First-principles data

VIr$_6$Rh (P4/mmm), W-on-vanadium substitution, 1/4 substitution by MS0 => density of states within about 0.4 eV of the Fermi level 0.876 states/eV per atom
Ga$_2$Al$_6$N$_5$P$_3$ (Cm), Ge-on-P substitution (site 1 of 3), 1/9 substitution by PBEsol => density of states within about 0.4 eV of the Fermi level 0.135 states/eV per atom
CoPt4 (I4/m) by MEAM (force field) => elastic constant C44 97.85 GPa, Poisson's ratio (Hill average) 0.373, longitudinal speed of sound in a polycrystal 4.332 km/s, transverse speed of sound in a polycrystal 1.948 km/s, elastic Debye temperature 268.4 K
In$_8$PAs$_3$Sb$_4$ (Pm), neutral As vacancy (site 3 of 3), pure-element reservoirs, 32-atom supercell by MS0 (remark: doubtful: it includes the strain energy of another functional's geometry) => formation energy 2.42 eV
AlNbO$_4$ (I4$_1$md), Cd-on-Al substitution, 1/6 substitution by HSE06 => substitution energy 7.32 eV
VPt4Pd2 (C2/m), (110) surface, 10.5 Å film by optPBE-vdW (remark: doubtful: it includes the strain energy of another functional's geometry) => surface energy 1.88 J/m2
HfZrSn (P31m), Ti substituting for Hf, 1 in 9 by HSE06 => substitution energy 0.05 eV
ScAuIn (P$\bar{6}$m2) by MACE-MPA-0 (machine-learned potential) => lowest optical phonon at the zone centre (negative if imaginary) 39.47 cm⁻¹
(100) SrNiGa$_3$ surface (I4mm), film 10.7 angstroms in thickness by r2SCAN => mean distance to the nearest neighbour 2.564 Å, distance between the film's outermost nuclei 8.834 Å, shortest distance between two atoms 2.366 Å
hilgardite-1A (Ca2H2B5O10Cl) (P1), neutral O vacancy (site 2 of 10), 40-atom cell, from the pure elements by HSE06 (remark: doubtful: it includes the strain energy of another functional's geometry) => formation energy 6.27 eV
(11$\bar{2}$0) HfPo surface (P6$_3$/mmc), film 9.3 angstroms in thickness by r2SCAN => work function 3.65 eV
(10$\bar{1}$0) FrSnAs surface (P6$_3$mc), film 11.0 angstroms in thickness by PET-MAD-S 1.6+D3(BJ) (machine-learned potential) => surface energy 0.54 J/m2
LaTi2Ga4 (I4/mmm) by PET-OMAD-S (machine-learned potential) => formation energy -0.50 eV/atom
TiNi$_7$ (Fm$\bar{3}$m), Mn-on-Ti substitution, 1/4 substitution by r2SCAN => density of states within about 0.4 eV of the Fermi level 0.970 states/eV per atom, spin polarisation near the Fermi level -62.19 %, net spin moment of the cell 17.54 μB, largest spin moment on one atom 3.733 μB
TaNb4Cu4Si4 (I4/m), neutral Cu vacancy, 26-atom cell by HSE06 => density of states within about 0.4 eV of the Fermi level 0.269 states/eV per atom
PtPdIn (C2/m) by r2SCAN => formation energy -0.53 eV/atom
EuFe2Si2 (I4/mmm), Hf substituting for Eu, 1 in 5 by HSE06 => density of states within about 0.4 eV of the Fermi level 0.400 states/eV per atom, spin polarisation near the Fermi level 14.57 %, net spin moment of the cell 35.46 μB, largest spin moment on one atom 6.396 μB
(100) Ti$_2$RuCoSi$_2$ surface (Pmn2$_1$), film 7.6 angstroms in thickness by HSEsol => density of states within about 0.2 eV of the Fermi level 0.456 states/eV per atom
(001) NpS$_2$ surface (P4/nmm), film 14.9 angstroms in thickness by LDA => magnetic moment 1.16 μB/atom
AlVO$_4$ (Fd$\bar{3}$m) by PBEsol (remark: doubtful: the cells may differ in a second way, such as a distortion that only some of them made, so their differences needn't come from the stated change) => computed band gap 2.86 eV
(100) Ga$_3$Al$_2$P$_5$ surface (C2), film 4.3 angstroms in thickness by LDA => electron affinity 4.26 eV
Mg$_2$BeRh$_5$B$_2$ (P4/mbm), Ga-on-B substitution, 1/8 substitution by PBEsol => substitution energy 1.60 eV
NbWMo$_2$Si$_2$Ge$_6$ (Imm2) by LDA => volume 14.5 Å³/atom
In$_3$BAs$_2$Sb$_2$ (Cm) by PBEsol => volume 26.7 Å³/atom